the gas-phase reaction Co(acac)2 → Co(acac)(CH3) + CH3C(O)CHCO, acac: acetylacetonate | r2SCAN+rVV10//PBE0-D3(BJ) (remark: the same calculation in ωB97M-V missed its lab check on main-group barriers; the saddle lies below the separated products; a bond opens before this saddle, over an unknown barrier) | transition-state enthalpy relative to reactants at 298 K, one step: 227.3 kJ mol⁻¹
amorphous InGaZnO4 (cooled at 3 K/ps), O atom (bonded to 2 In and 1 Zn at 1.95 to 2.09 Å), defect-free, quenched sample 2 | DFT-r2SCAN (remark: such values missed their lab check; a learned potential made the glass) | electric quadrupole coupling constant C_Q of the O-17 nucleus: 4.86 MHz | electric field gradient asymmetry parameter: 0.53
one Zn atom on a perfect, vacancy-free 1T-SnS2 ML sheet (freestanding) | rev-vdW-DF2 on r2SCAN+rVV10 geometries (remark: the same calculation in r2SCAN+rVV10 missed its lab check; may not be converged) | transition-state energy relative to the isolated atom, for passage through the sheet: 2.33 eV
gaseous WOCl4(OH2) | PBE0-D3(BJ) | shortest W–O bond distance between the central atom and a ligand: 1.665 Å | maximum W-O distance between the central atom and its ligands: 2.420 Å | shortest W–Cl bond distance between the central atom and a ligand: 2.284 Å | maximum W-Cl distance between the central atom and its ligands: 2.315 Å | IAO atomic charge at the W center: 1.55 e | net Bader charge on the W center: 2.73 e
single-layer MoS2, one impact of a neutral 35 eV Ar atom, incidence: normal, aim offset: 0.1 Å from center of widest top-layer gap, impact parameters: 1.73 Å (S, top) and 1.87 Å (S, top), slab: 0 K, depth origin: highest host atom (negative = above) | r2SCAN molecular dynamics (remark: one trajectory, not a mean) | instantaneous slab kinetic energy (t = 345 fs): 13.21 eV
bare Cu(111), pyridine adsorbed, 0.88 nm² cell | transition-state theory on rev-vdW-DF2//r2SCAN+rVV10 (remark: this method missed its lab check on desorption) | Arrhenius activation energy E_a,des for desorption of the intact molecule, T = 250 °C: 0.67 eV | lg(k_des/s⁻¹), molecular desorption, T = 150 °C: 8.5 | lg(k_des/s⁻¹), molecular desorption, T = 250 °C: 10.0 | lg(k_des/s⁻¹), molecular desorption, T = 350 °C: 11.0 | lg(k_des/s⁻¹), molecular desorption, T = 450 °C: 11.7
zinc-blende AlP [F-43m], Si on P's site | r2SCAN with HSE06 band edges (remark: this method missed its lab check) | most positive stable charge: 1 e | lowest stable charge state: -1 e
TaN (tantalum(III) nitride) [No. 187], Ag_{i} migration | DFT-r2SCAN | Bader charge of Ag in the lowest-energy configuration: -0.65 e | Ag magnetic moment in the lowest-energy configuration: 0.09 Bohr magnetons | defect-induced volume change upon relaxation, lowest-energy state: 26.6 Å^3 | shortest Ag-N distance in the lowest-energy state: 2.00 Å | shortest Ag-Ta distance in the lowest-energy state: 2.42 Å
amorphous In-Ga-Zn oxide (In:Ga:Zn = 3:1:2), O atom (neighbours Ga at 1.85 Å (which has 4 O), In at 2.19 Å (6 O), In at 2.28 Å (6 O), In at 2.36 Å (6 O)), defect-free, quenched sample 3, 1 eV broadening, energy scale calibrated to ZnO's measured peak | r2SCAN with half a core hole (remark: such values missed their lab check; a learned potential made the glass) | O K-edge XANES onset energy at σ = 0.25 Mb: 531.94 eV | centre of gravity of the oxygen K-edge X-ray absorption spectrum over 528–548 eV: 538.65 eV | oxygen K-edge absorption peak energy (1st of 4 peaks): 534.0 eV | O K-edge photoabsorption peak location (no. 2 of 4): 537.2 eV | position of the 3rd of 4 oxygen K-edge X-ray absorption peaks: 540.3 eV | 4th peak energy in O K-XANES (of 4 peaks): 547.1 eV
Ru(0001) surface with a full monolayer of hydrogen adsorbed at fcc sites, reaction MoO2Cl2 → MoOCl2* + O*, 1.01 nm² periodic slab model | optB88-vdW//r2SCAN+rVV10 (remark: r2SCAN+rVV10 missed its lab check on barriers) | transition-state energy relative to the adsorbed state: 1.10 eV | transition-state energy relative to the separated reactants: 0.60 eV
reaction Al(MeCp)I2* → AlI2* + (MeCp)* on Al/Sc-terminated Al3Sc(111) | harmonic transition-state theory on RPBE//rev-vdW-DF2 | log10 of the forward rate constant in s⁻¹ at 200 °C: 10.9 | log10 of the forward rate constant in s⁻¹ at 300 °C: 11.2 | log10 of the forward rate constant in s⁻¹ at 400 °C: 11.4 | log10 of the reverse rate coefficient in s⁻¹ per surface site at 300 °C, for unit coverages of the reacting species: 8.2 | log10 of the reactive sticking probability at 300 °C: -0.2
polar orthorhombic (Pca21) ZrO2 with Sc on 3.12% of the cation sites and Nb on 3.12% of the cation sites, stress-free, one quasi-random Zr30ScNbO64 cell | DFT-r2SCAN (remark: not checked against measurements) | computed E_gap (counting any defect levels): 3.6 eV
the reactant complex of the gas-phase abstraction SnCl2 + H → SnCl + HCl, doublet | PBE0-D3(BJ)//ωB97X-D3(BJ) (remark: not checked against measurements) | ΔH_298 with respect to the isolated reactants: -102.6 kJ mol⁻¹
gaseous Ru(CO)4, name: tetracarbonylruthenium | PBE0-D3(BJ)//ωB97X-D3(BJ) (remark: not checked against measurements) | ionization energy without geometry relaxation: 8.32 eV | adiabatic ionisation potential (AIP): 7.47 eV | vertical EA: 1.49 eV | adiabatic EA: 1.93 eV | anion vertical detachment energy: 2.38 eV
HfSi (hafnium monosilicide) [No. 62], Hf_Si-V_Si pair | PBEsol + transition-state theory with r2SCAN vibrations (remark: the same calculation in r2SCAN missed its lab check on diffusion in compounds) | log10 of the defect diffusion coefficient along the c axis in cm²/s at 300 °C: -31.9
hydroxylated α-Al2O3(0001) surface (15.3 bridging OH nm⁻²), reaction O-H* + CoCp2 → O-Co(C5H5)* + CpH (first ligand exchange), 1.37 nm² simulation cell | RPBE//r2SCAN+rVV10 (remark: not checked against measurements) | adsorption energy before reaction (negative if bound): 0.22 eV | energy of reaction from isolated reactants to adsorbed products, before any product desorbs: 2.77 eV